[rev-vdW-DF2] ZrSe2O6 (P-3m1), +3% biaxial strain parallel to (0001), zero out-of-plane strain (remark: doubtful): electron band mass = 0.80 m_e
[r2SCAN] YRh2P2 (P4/nmm), +1% [001] uniaxial strain: mean lateral strain ε_lat = -0.375 %